Calculated properties

At the PET-OMAD-S (machine-learned potential) level, trigonal ScYN2 in P-3m1 shows a VRH shear modulus G of 137.9 GPa, a Young's modulus E in the Hill approximation of 329.2 GPa, a c11 of 357.7 GPa, a c12 of 91.83 GPa, a c13 of 86.56 GPa and a c33 of 367.6 GPa.

According to GAM, tetragonal K2AgOBr in P4/mmm has a VRH shear modulus G of 14.19 GPa, a Young's modulus E in the Hill approximation of 36.01 GPa, a c11 of 38.62 GPa, a c12 of 12.06 GPa and a c13 of 14.15 GPa.

At the SevenNet-l3i5 (machine-learned potential) level, ZrNbVN3 in P-3m1 shows a VRH shear modulus G of 120.0 GPa, a Young's modulus E in the Hill approximation of 312.1 GPa, a c11 of 402.5 GPa, a c12 of 119.3 GPa, a c13 of 196.8 GPa and a c33 of 581.0 GPa.

At the PET-MAD-S 1.6 (machine-learned potential) level, hexagonal TiMoCAs in P63mc shows a VRH shear modulus G of 89.52 GPa, a Young's modulus E in the Hill approximation of 230.6 GPa, a c11 of 274.2 GPa, a c12 of 113.3 GPa, a c13 of 149.8 GPa and a c33 of 257.6 GPa.

According to PET-MAD-S 1.6 (machine-learned potential), monoclinic Ag3In2I5 in C2/m has a VRH shear modulus G of 6.06 GPa, a Young's modulus E in the Hill approximation of 16.59 GPa, an isotropic Poisson ratio (VRH) of 0.369, a longitudinal sound velocity v_l (polycrystalline) of 2.224 km s⁻¹, a polycrystalline transverse sound velocity of 1.012 km s⁻¹ and an elastic Debye temperature θ_D of 105.5 K.

At the DFT-PBEsol level, tetragonal CdBe2S3 in I-4m2 shows a VRH shear modulus G of 39.53 GPa, a Young's modulus E in the Hill approximation of 102.3 GPa, a c11 of 141.2 GPa, a c12 of 34.03 GPa and a c13 of 65.30 GPa.

According to MACE-MPA-0 (machine-learned potential), triclinic CuNbVO6 in P1 has a VRH shear modulus G of 21.84 GPa, a Young's modulus E in the Hill approximation of 51.78 GPa, a highest Gamma-point phonon wavenumber of the calculated cell of 841.5 cm⁻¹, an isotropic Poisson ratio (VRH) of 0.185, a longitudinal sound velocity v_l (polycrystalline) of 3.786 km s⁻¹ and a polycrystalline transverse sound velocity of 2.353 km s⁻¹.

According to PET-OMat-S (machine-learned potential), In2Ga4P3As3 in P3m1 has a VRH shear modulus G of 35.16 GPa, a Young's modulus E in the Hill approximation of 88.39 GPa, a c11 of 110.8 GPa, a c12 of 36.99 GPa, a c13 of 30.77 GPa and a c33 of 127.8 GPa.

According to MACE-MPA-0+D3(BJ) (machine-learned potential), rhombohedral Be3Zn2Se5 in R3m has a VRH shear modulus G of 34.20 GPa, a Young's modulus E in the Hill approximation of 89.31 GPa, a c11 of 125.8 GPa, a c12 of 52.19 GPa, a c13 of 44.97 GPa and a c33 of 155.1 GPa.

At the PET-OMat-S (machine-learned potential) level, Y2Ga2AlN5 in R3m shows a VRH shear modulus G of 44.31 GPa, a Young's modulus E in the Hill approximation of 119.2 GPa, a c11 of 211.7 GPa, a c12 of 76.04 GPa, a c13 of 73.76 GPa and a c33 of 288.9 GPa.

At the PET-OMAD-S (machine-learned potential) level, LaZrB4 in P6/mmm shows a VRH shear modulus G of 263.7 GPa, a Young's modulus E in the Hill approximation of 563.7 GPa, a c11 of 625.3 GPa, a c12 of 149.3 GPa, a c13 of -38.49 GPa and a c33 of 589.9 GPa.

At the DFT-PBEsol level, cubic LaSeCl in F-43m shows a VRH shear modulus G of 19.73 GPa, a Young's modulus E in the Hill approximation of 53.22 GPa, a c11 of 109.9 GPa, a c12 of 33.15 GPa and a c44 of 12.20 GPa.